Computed values

ZrTiAs in I4/mmm, (103)-oriented surface, terminated by a half layer of Ti over As | r2SCAN | electron work function: 3.95 eV
ZrCr₅P₃ in P2₁/m, (001)-oriented surface, terminated by Cr over Cr and P | r2SCAN | electron work function: 3.70 eV
YCo₄B in P6/mmm, (10-10)-oriented surface, terminated by CoB over 4 Co | r2SCAN | electron work function: 5.09 eV
Sc2CrC3 in Pbam, (100) surface, ending in Sc (out of ScC) over Cr, C, C (out of ScC), C, 2 Sc, C and ScC | r2SCAN | electron work function: 3.73 eV
TaW₃ in Cmcm, (010)-oriented surface, terminated by TaW₃ over TaW₃ | r2SCAN | electron work function: 4.76 eV
PtSbSe in P2₁3, (111)-oriented surface, terminated by a half layer of Se over Sb | r2SCAN | electron work function: 5.13 eV
InBi (indium bismuthide) in P4/nmm, (100)-oriented surface, terminated by InBi over InBi | r2SCAN+rVV10 | electron work function: 4.26 eV
Mn₂Ge in P-62m, (0001)-oriented surface, terminated by Mn₃Ge over Mn₃Ge₂ | r2SCAN | electron work function: 3.90 eV